AgLaSeTe [R-3m] by HSE -> calculated largest energy gap near the Fermi level 2.198 eV, calculated HOMO-LUMO energy gap ΔEHL 2.198 eV
NaGeSb [P63mc], (10-10) surface, 13.9 Å film by GGA-PBEsol -> γ_surf 0.65 J/m^2
In3Sr9O2 [P-3], Pb_In center (site 1 of 2), substitution level 1/9 by r²SCAN+SOC -> density of states N(E) averaged over approximately EF ± 0.4 eV 0.725 states/eV per atom
Y2CuGa [Fm-3m] by LDA (VWN) -> density of states N(E) averaged over approximately EF ± 0.2 eV 0.812 states/eV per atom, average electron speed at the Fermi level 2.325 10⁵ m/s
Sc6RhAs2 [P-62m] by SevenNet-0 (machine-learned potential) (remark: without LO-TO splitting) -> ω_max(Γ) 232 1/cm
mercury polonide(10-10) slab [P3121], 13.3 Å thick by GGA-PBEsol -> average nearest-neighbor distance 2.821 Å, distance between the top and bottom atomic planes of the slab 13.03 Å, shortest interatomic distance d_min 2.781 Å
Ba2H2BrCl3 [Pm] by GGA-PBEsol (remark: doubtful) -> direction-averaged hole mass mh (harmonic mean) 1.414 m_e
NiCoPdPt3Si6 [Pm] by r²SCAN -> V/N 13.4 A^3/atom
TaPt4 [I4/m], (001) surface, 11.7 Å film by r²SCAN+SOC (remark: doubtful: it includes the strain energy of another functional's geometry) -> γ_surf 2.33 J/m^2
Mo2BaF8 [Immm], Cu_i^× center, supercell size: 33 atoms by HSE (remark: not the ground state) -> largest displacement of a host atom 1.317 Å
Cd4Mg2SSe5 [P1] by PBEsol+D3(BJ) -> calculated Eg 1.49 eV
AuMg3N [Pm-3m], V_N^× center, vs. pure elements, 40 atoms/cell by PET-OMat-S (machine-learned potential) -> formation enthalpy 1.57 eV
InRhZrMg [F-43m] by HSE -> calculated largest energy gap near the Fermi level 0.727 eV, calculated HOMO-LUMO energy gap ΔEHL 0.727 eV
ThCr2Si2-type Ir2GdSi2(100) slab, 4.0 Å thick by SevenNet-0 (machine-learned potential) (remark: not the ground state) -> γ_surf 1.40 J/m^2
Fr2VOF5 [I4mm] by r²SCAN+rVV10 (remark: doubtful: it includes the strain energy of another functional's geometry) -> E_form -3.08 eV per atom
Ga2In3P4As [Cm], V_P^× center (site 2 of 4), vs. pure elements, 30 atoms/cell by HSE (remark: doubtful: it includes the strain energy of another functional's geometry) -> formation enthalpy 3.34 eV
InAu3Sc2(10-10) slab [P-3m1], 8.2 Å thick by r²SCAN+SOC -> density of states N(E) averaged over approximately EF ± 0.2 eV 0.536 states/eV per atom
CuAuPt4(110) slab [P4/mmm], 9.8 Å thick by r²SCAN+SOC -> density of states N(E) averaged over approximately EF ± 0.2 eV 1.098 states/eV per atom
In4SnMnS8 [R3m] by GGA-PBEsol (remark: not the ground state) -> density of states N(E) averaged over approximately EF ± 0.4 eV 0.316 states/eV per atom, spin polarisation of the electronic states near the Fermi level -53.16 %, maximum atom-resolved spin moment 1.492 μB
GaKSe2 [C2/c] by DD-PBE0 -> calculated largest energy gap near the Fermi level 4.035 eV, calculated HOMO-LUMO energy gap ΔEHL 4.035 eV
RuTi3 [Fm-3m] by GGA-PBEsol -> E_form -0.29 eV per atom
InNiF6 [R-3], (10-10) surface, 7.3 Å film by HSE (remark: doubtful: this k-mesh is coarse for a metal) -> electron affinity (EA) 8.03 eV
MnScSi(100) slab [P4/nmm], 5.6 Å thick by r²SCAN -> work function Φ 3.82 eV
RuTa5 [P4/mmm] by GGA-PBEsol -> E_form -0.18 eV per atom
orthorhombic perovskite CoNaF3(100) slab, 5.6 Å thick by HSE (remark: not the ground state) -> electron affinity (EA) 2.17 eV
L12 AgPt3 by DFT-LDA -> density of states N(E) averaged over approximately EF ± 0.4 eV 0.922 states/eV per atom
Mn6Nb7 [R-3m] by PET-OMat-S (machine-learned potential) -> isotropic shear modulus μ (Hill approximation) 45.92 GPa, Hill-averaged Young's modulus 126.5 GPa, elastic tensor component C11 229.2 GPa, elastic tensor component C12 138.1 GPa, elastic tensor component C13 144.4 GPa, elastic tensor component C33 235.8 GPa
In4Sn4BiSb3 [P-43m] by rMS-RPBEl (remark: doubtful) -> density of states N(E) averaged over approximately EF ± 0.4 eV 0.345 states/eV per atom
Sc3AsTe3(010) slab [P21/m], 7.9 Å thick by DFT-LDA -> electron affinity (EA) 4.66 eV
Hf2ZnIn, (110) film, about 8 Å thick by GGA-PBEsol -> work function Φ 3.98 eV
PbTe3(100) slab [P4/nmm], 6.7 Å thick by HSE12 (remark: doubtful) -> density of states N(E) averaged over approximately EF ± 0.2 eV 0.215 states/eV per atom
Ni4Co3Fe(11-20) slab [R3m], 6.1 Å thick by GGA-PBEsol -> work function Φ 4.52 eV